Calculated properties

When a MgTaNbO6(001) slab (space group No. 113) (9.2 Å thick film) is calculated with PBEsol, the mean distance to the closest neighbouring atom is 1.877 Å, the geometric slab thickness excluding atomic radii is 8.427 Å and the shortest interatomic distance d_min is 1.845 Å. We ran HSE06 on GeSi3 (space group C2/m) and found that its calculated band-gap energy is 1.1 eV. When Sn2Si5Ge (space group No. 156) is calculated with PW91 (remark: doubtful: it includes the strain energy of another functional's geometry), the SnGe3–SnSi3 mixing energy (P3m1 endmembers as reference) is 12.72 meV/atom. We ran SevenNet-l3i5 (machine-learned potential) on the (001) surface of Co3Cu2 (space group Immm) (12.1 Å film) and found that its surface energy γ is 3.0 J/m². When a sheet of Bi4Sb2Te9 (space group No. 12) (1-layer slab) is calculated with HSE06@PBE, the calculated band-gap energy is 1.3 eV. When a sheet of zirconium trisulphide is calculated with r2SCAN, the mean 2D Young's modulus is 91.90 N/m. We ran PBE+D3(BJ) on BiSbSTe2 (space group R3m) and found that its calculated band-gap energy is 0.5 eV. We ran PBE on the neutral point defect O_i in magnesium germanium nitride (space group No. 156) ((0001) biaxial strain ε = +2% (indexed on the ordered crystal's axes), 36 atoms per cell, elemental reference states) (remark: doubtful: it includes the strain energy of another functional's geometry) and found that its formation enthalpy is 0.0 eV. We ran PBE+D3(BJ) on a sheet of PdTa2S3Se3 (space group Cm) (1 layer) (remark: doubtful) and found that its vacuum work function is 5.5 eV. We ran LDA on a sheet of Sb4S3Se3 (space group Pmn21) (1 layer) and found that its harmonic average of the effective mass of holes over crystal directions is 0.363 m₀. When the (010) surface of Nb2AsP (space group Imm2) (3.4 Å film) is calculated with PBEsol, the CBM depth below vacuum is 4.9 eV. We ran HSE06 on an In3PAsSb(100) slab (space group No. 44) (10.9 Å thick film) and found that its CBM depth below vacuum is 3.8 eV. We ran PBE on the (110) surface of half-Heusler MgNiBi (space group F-43m) (11.1 Å film) and found that its vacuum work function is 4.1 eV. We ran PBE on PdNiGeSi (space group No. 31) and found that its DOS within ~0.2 eV of E_F is 0.326 states/eV per atom. When Sn substituting for In (site 1 of 2) in gamma-InSe (space group R3m) (1 in 14) is calculated with LDA (remark: doubtful: it includes the strain energy of another functional's geometry), the substitution energy E_sub is 0.9 eV. When AlInS3 (space group No. 161) is calculated with r2SCAN+rVV10, the harmonic average of the effective mass of holes over crystal directions is 0.680 m₀, the G_H is 42.09 GPa, the Hill Young's modulus E_H is 109.8 GPa, the largest normal-mode wavenumber at the simulation cell's Brillouin-zone center is 376.2 cm⁻¹, the Al2S3–In2S3 mixing energy (R-3c endmembers as reference) is 26.58 meV/atom and the VRH Poisson's ratio is 0.304.